Calculated properties

According to HSE03, NiRu₃ (No. 44) has a calculated band gap of 0.00 eV.
According to TASK, AuCs₂Sb (No. 63) has an electron effective mass m* of 0.67 m₀.
According to WC, SnBa₂OS₃ (No. 71) has a cell volume per atom of 23.8 Å³/atom.
According to r2SCAN+D3(BJ), ZnS₂C₂Se₆F₆ (No. 148) has a lattice parameter a of 6.030 Å, a c of 31.66 Å, a mass per unit volume of 3.704 g/cm^3, a mean nearest-neighbour distance of 1.902 Å, a minimum distance from S to its nearest neighbors of 1.836 Å and a distance from S to its farthest first-shell neighbor of 1.836 Å.